[HSE06 on r2SCAN geometries] SiC (carborundum) (F-43m), intrinsic-type stacking fault on the (111) plane, biaxially stretched by 2% in the plane (remark: not checked against measurements): fault energy per unit area = 28.3 mJ/m²